CdZn3Se3Te in P3m1 (-0.75% uniaxial strain along [11-20]) was studied in r²SCAN (remark: without LO-TO splitting), where its top zone-centre optical mode equals 226 cm^-1.
Within GGA-PBEsol, hexagonal B1 C1 Na1 in P63/mmc, no. 194 (+3% biaxial strain in the (0001) plane) is found to have an E_strained − E_unstrained of 27.81 meV/atom and a direction-averaged in-plane stress σip (positive for tension) of 14.83 GPa.
rhombohedral Pb3 Pt2 Se2 Te3 in R3m, no. 160 was studied in r²SCAN, where its lowest Γ-point phonon frequency excluding acoustic modes (imaginary reported as negative) equals 28.86 cm^-1.
delta-AuSn was studied in r²SCAN, where its density of states N(E) averaged over approximately EF ± 0.2 eV equals 0.316 states/eV per atom, its avg. Fermi velocity vF equals 12.05 10⁵ m/s, its unscreened plasma energy averaged over polarisation directions equals 7.492 eV, its Drude plasma frequency for light polarized in the basal plane equals 7.705 eV, its c-axis Drude plasma frequency equals 7.046 eV and its ρ × λ (directional average) equals 10.94 10⁻¹⁶ Ω m².